* wurtzite-stannite copper zinc germanium sulfide [Pmn2_1, no. 31], Cd_Cu center, 1/8 substitution: GGA-PBEsol substitution energy 0.73 eV
* InAlNSb [P3m1, no. 156], neutral Sb_In center (3-fold site), 32-atom supercell, referenced to the pure elements: r2SCAN meta-GGA formation energy 1.68 eV
* AgCu4Al2 [I4/mmm], (100) surface, 6.0 Å film: HSE06 hybrid DFT theoretical band gap 0.00 eV
* Ru4CuAl5 [P4/m, no. 83], (110) slab, 9.3 Å thick layer: vdW-DF2 density of states within about 0.2 eV of the Fermi level 0.652 states/eV per atom
* YScIr [P-62m, no. 189]: GGA-PBEsol volume 21.1 Å³ per atom
* LaAu2 [Imma, no. 74], (110) slab, 9.8 Å thick layer: GGA-PBEsol density of states within about 0.2 eV of the Fermi level 0.791 states/eV per atom
* Sr2SnO4 [P42/ncm], P substituting for Sn, 1 in 4: r2SCAN meta-GGA (remark: doubtful) net spin moment of the cell 0.375 μB, largest spin moment on one atom 0.076 μB
* Ti5In4Al [P4/mmm, no. 123], (101) slab, 5.8 Å thick layer: r2SCAN meta-GGA theoretical band gap 0.00 eV
* Ca2Ir2Al3 [C2/m, no. 12]: r2SCAN meta-GGA formation energy -0.77 eV per atom
* BaFe2Si2 [I4/mmm, no. 139], (101) slab, 11.4 Å thick layer: PET-OMat-S (machine-learned potential) surface energy 1.18 J/m²
* Ni8Sb [I4/mmm], (100) surface, 11.3 Å film: HSE12s theoretical band gap 0.00 eV
* Ni5Zn2As [I4/mmm], (100) surface, 3.6 Å film: r2SCAN meta-GGA work function 4.69 eV